DFT results

An In atom (bonded to 5 O; to 6 O without the defect; 2.32 Å from the defect) at an O vacancy (charge 0; the missing O was bonded to 1 In and 2 Ga; nearest metals Ga at 1.4 Å, Ga at 1.5 Å, In at 2.3 Å, In at 3.3 Å and In at 3.7 Å) in amorphous InGaZnO4 quenched at 270 K/ps was studied in DFT (r2SCAN) (remark: such values missed their lab check, which had only other elements; a learned potential made the glass; includes a lasting rearrangement of the glass; the sign means little, as η is near 1), where its quadrupole coupling C_Q of ¹¹⁵In equals 129 MHz and its field-gradient asymmetry η equals 0.97.